First-principles data

RPBE//rev-vdW-DF2 predicts that the reaction CH3NCH* + O* → CH3NC* + OH* on Ru(0001) (remark: not checked against measurements) has a ΔrE for separately adsorbed species of 0.68 eV.